Compound  System  Theory  Hirshfeld charge on Zr [e]  Hirshfeld charge on the isocyanato ligand [e]  Minimum Hirshfeld charge of any NMe2 ligand [e]  Maximum Hirshfeld charge among the dimethylamido ligands [e]  Hirshfeld atomic spin population of zirconium  Hirshfeld spin population on the NCO ligand
gaseous Zr(NCO)(NMe2)3⁻  doublet, anion of: tris(dimethylamido)(isocyanato)zirconium  ωB97X-D3(BJ)  0.56  -0.53  -0.36  -0.34  0.76  0.05